Computed values

| Crystal | System | Method | Remark | Solution energy (taking up bixbyite Sc2O3 and giving off rutile TiO2) [eV per Sc] | Vacuum-level step change ΔΔE_vac (doped minus undoped, dopant side minus opposite side) [eV] |
|---|---|---|---|---|---|
| a free-standing (101) film of 6 cation layers cut from anatase (I41/amd) TiO2 | 2×1 cell, bare, doped with 2 Sc for Ti and 1 O vacancy per 39 Å² cell, dopants in the outermost cation layer | PBEsol on r²SCAN+rVV10 geometries | not checked against measurements | 0.853 | -0.63 |